Simulation summary

Formula, Space group, Case, Functional, Result
Hf3ZrSn2O2, "C2, no. 5", -, DFT (PBEsol), electronic DOS in a window of about ±0.4 eV centered on the Fermi energy 0.596 states/eV per atom
Al3P2As (100), "Pmn2_1, no. 31", 3.9 Å thick layer, r2SCAN+D3(BJ), calculated Eg 2.49 eV